Within r2SCAN+D3(BJ), InBiSb2Se2Te4 in #6 (remark: doubtful: the gap is so narrow that the bands may be inverted) is found to have a directional harmonic mean hole mass ⟨1/mh*⟩⁻¹ of 0.267 m_e. Within PBEsol, Zr2Pt2GaAs in #122 is found to have a directional harmonic mean hole mass ⟨1/mh*⟩⁻¹ of 0.636 m_e, a Hill shear modulus of 57.17 GPa, a Hill-averaged Young's modulus of 152.4 GPa, a C11 of 209.9 GPa and a C12 of 123.6 GPa. Within r²SCAN, Zn2SiO4 in #121 is found to have a directional harmonic mean hole mass ⟨1/mh*⟩⁻¹ of 1.757 m_e. Al3GaS2Se4 in #8 was studied in r2SCAN+D4, where its directional harmonic mean hole mass ⟨1/mh*⟩⁻¹ equals 0.507 m_e. Within PBEsol, NaAgPbSnCl6 in #146 is found to have a directional harmonic mean hole mass ⟨1/mh*⟩⁻¹ of 2.007 m_e, a Hill shear modulus of 4.92 GPa, a Hill-averaged Young's modulus of 13.88 GPa, a C11 of 34.95 GPa, a C12 of 27.73 GPa and a C13 of 21.36 GPa. Within PBEsol, Pb5HgSe3Te3 in #156 is found to have a directional harmonic mean hole mass ⟨1/mh*⟩⁻¹ of 0.347 m_e. SrAgPO4 in I-4 was studied in AM05, where its directional harmonic mean hole mass ⟨1/mh*⟩⁻¹ equals 6.992 m_e. Ca2CdO3 in #71 was studied in vdW-DF-cx, where its directional harmonic mean hole mass ⟨1/mh*⟩⁻¹ equals 1.123 m_e. Within TASK, PbB2Se3S in #5 is found to have a directional harmonic mean hole mass ⟨1/mh*⟩⁻¹ of 0.503 m_e. ScAlO3 in #161 was studied in AM05, where its directional harmonic mean hole mass ⟨1/mh*⟩⁻¹ equals 1.111 m_e. CsY2TlTe4 in #187 was studied in LDA, where its directional harmonic mean hole mass ⟨1/mh*⟩⁻¹ equals 0.482 m_e, its Hill shear modulus equals 20.71 GPa, its Hill-averaged Young's modulus equals 52.38 GPa, its C11 equals 57.88 GPa and its C12 equals 23.05 GPa. Within r2SCAN+D3(BJ), Sr3CaN2Br2 in #166 (remark: doubtful) is found to have a directional harmonic mean hole mass ⟨1/mh*⟩⁻¹ of 2.424 m_e.